[optB88-vdW on rev-vdW-DF2 geometries] clean copper (111) surface, ordered monolayer of the phosphonic acid C6H2F5O3P (R-PO(OH)2 → RPO3H* + ½ H2, R = pentafluorophenyl), 3.04 × 10¹⁴ molecules/cm², 1 per cell (remark: not checked against measurements): ΔE_rxn per molecule (vs uncoated surface + gas, negative if favourable) = -1.92 eV
[rev-vdW-DF2] clean (001) surface of monoclinic HfO2, ordered monolayer of the amine C8H19N (R-NH2 → RNH2*, R = octyl), 3.79 × 10¹⁴ molecules/cm², 1 per cell (remark: not checked against measurements): ΔE_rxn per molecule (vs uncoated surface + gas, negative if favourable) = -2.15 eV, reaction energy per unit area relative to the uncoated surface and gas-phase molecules (negative = favorable) = -8.1 eV/nm²
[r²SCAN+rVV10 on rev-vdW-DF2 geometries] hydroxylated α-Al2O3(0001) (15.3 bridging OH/nm²), ordered monolayer of the aminosilane C15H35NSi (O-H* + R-SiMe2(NMe2) → O-SiMe2R* + HNMe2, R = undecyl), 2.56 × 10¹⁴ molecules/cm², 2 per cell (remark: not checked against measurements): ΔE_rxn per molecule (vs uncoated surface + gas, negative if favourable) = -1.08 eV
[optB88-vdW on rev-vdW-DF2 geometries] clean tungsten (110) surface, ordered monolayer of the alkyne C6H10 (R-C≡CH → RCC* + ½ H2, R = butyl), 4.04 × 10¹⁴ molecules/cm², 2 per cell (remark: not checked against measurements): ΔE_rxn per molecule (vs uncoated surface + gas, negative if favourable) = -3.86 eV